Simulation summary

Formula; Symmetry; System; Method; Remark; ΔEf [eV]
Mg7Sc; I4/mmm; neutral Mg vacancy (next to 12 Mg), 72-atom cell, Mg-rich; HSE06; doubtful: it includes the strain energy of another functional's geometry; 1.0
GdV4Mn3O12; Im-3; neutral Gd_Mn, 40-site supercell, all Δμ = 0 relative to the elemental phases; PBEsol; -; -3.7
SrY4Se5; R-3m; neutral v_Y (site 1 of 2), 30-site supercell, all Δμ = 0 relative to the elemental phases; r2SCAN+SOC; doubtful: it includes the strain energy of another functional's geometry; 0.6
Y6RuI10; P-1; neutral I_i, 34-site supercell, all Δμ = 0 relative to the elemental phases; r2SCAN; doubtful: the cell isn't fully relaxed; -0.8
Sr4Nb3O10; I4/mmm; neutral v_Nb (site 1 of 2), 34-site supercell, all Δμ = 0 relative to the elemental phases; PET-OMAD-S (machine-learned potential); -; 2.9
ScAuOSe; P2_1; neutral Se_Au (6-fold site), 32-site supercell, all Δμ = 0 relative to the elemental phases; PBEsol; doubtful: the cell, or its vacuum, may be too small for this result; 0.2
Ag12In6Sn; R-3; neutral In_Ag (10-fold site), 38-site supercell, all Δμ = 0 relative to the elemental phases; r2SCAN; -; -0.1
RuAgF6; R-3; neutral Ag interstitial, 32-atom cell, from the pure elements; optB88-vdW; doubtful: it includes the strain energy of another functional's geometry; 0.4
Ru6Al5P; Immm; neutral Al_Ru (next to 6 Al, 2 P and 6 Ru), 24-site supercell, all Δμ = 0 relative to the elemental phases; optB88-vdW; doubtful: it includes the strain energy of another functional's geometry; 0.1
BaMgCuAs2; I-4m2; neutral Ba vacancy, 25-atom cell, from the pure elements; PBEsol; -; 4.1
LaPd4P2; P42/mnm; neutral N interstitial, 28-atom cell, from the pure elements; PBEsol; -; 0.4
TaMnGa2; P4/mmm; neutral v_Ga, 32-site supercell, all Δμ = 0 relative to the elemental phases; PBEsol; -; 2.1
IrNi3Si2; Pmc2_1; neutral v_Ir, 24-site supercell, all Δμ = 0 relative to the elemental phases; LDA; doubtful: it includes the strain energy of another functional's geometry; 1.8
VPd2Zn; P4/mmm; neutral Va_V, 32-site supercell, all Δμ = 0 relative to the elemental phases; r2SCAN; -; 2.0
TlHgInCl6; P312; neutral Cl_i, 27-site supercell, all Δμ = 0 relative to the elemental phases; PBEsol; -; 0.8
V3Mo5N8; P2/m; neutral Va_N (site 2 of 4), 32-site supercell, all Δμ = 0 relative to the elemental phases; optB88-vdW; doubtful: it includes the strain energy of another functional's geometry; 2.4
ZnBiInS4; Imma; neutral In vacancy, 28-atom cell, from the pure elements; PBEsol; -; 3.9
LaIrGe; P6_3/mmc; neutral H_i, 24-site supercell, all Δμ = 0 relative to the elemental phases; HSE06; doubtful: it includes the strain energy of another functional's geometry; -0.4
ScIr2NiB; P4/mmm; neutral Ni_Ir, 30-site supercell, all Δμ = 0 relative to the elemental phases; r2SCAN; -; 0.5
SrRh2B2N; I4/mmm; neutral N vacancy, 30-atom cell, from the pure elements; r2SCAN+SOC; -; 1.5
Rb2Zn2OS2; C2/m; neutral O interstitial, 28-atom cell, from the pure elements; SevenNet-0+D3(BJ) (machine-learned potential); -; -0.6
MgCdO2; Pmmn; neutral O vacancy (next to 4 Cd and 2 Mg), 32-atom cell, from the pure elements; SevenNet-l3i5+D3(BJ) (machine-learned potential); -; 3.4
ZnBi2MnO6; R3; neutral O vacancy (3-fold site), 30-atom cell, from the pure elements; r2SCAN+rVV10; doubtful: it includes the strain energy of another functional's geometry; 3.8
Ir2RhGa6; P-3m1; neutral v_Ir, 36-site supercell, all Δμ = 0 relative to the elemental phases; WC; doubtful: it includes the strain energy of another functional's geometry; 1.3
Pd5Se8; I-4m2; neutral Se_i, 26-atom supercell, Pd-rich conditions; HSE06; doubtful: it includes the strain energy of another functional's geometry; 1.3
Pt3NiAl4; P4/mmm; neutral v_Pt (8-fold site), 32-site supercell, all Δμ = 0 relative to the elemental phases; r2SCAN; -; 1.3
ScPd5S; P4/mmm; neutral v_S, 28-site supercell, all Δμ = 0 relative to the elemental phases; r2SCAN+rVV10+SOC; -; 1.6
TaW2MoSe8; P-6m2; neutral Se vacancy (site 1 of 4), 36-atom cell, from the pure elements; rVV10; -; 2.9
Y3Pt4Ge4; C2/m; neutral v_Pt, 33-site supercell, all Δμ = 0 relative to the elemental phases; PBEsol; -; 1.9
Rb2ReCl6; Fm-3m; neutral v_Re, 36-site supercell, all Δμ = 0 relative to the elemental phases; r2SCAN+D3(BJ)-ATM; "not the ground state; doubtful: it includes the strain energy of another functional's geometry"; 7.9
NbAu2; I4/mmm; neutral Au_Nb, 27-atom supercell, Nb-rich conditions; LDA; doubtful: it includes the strain energy of another functional's geometry; 1.2
Co3PdNi2; P-6m2; neutral Co-on-Pd antisite, 54-atom cell, from the pure elements; PBEsol; -; -0.5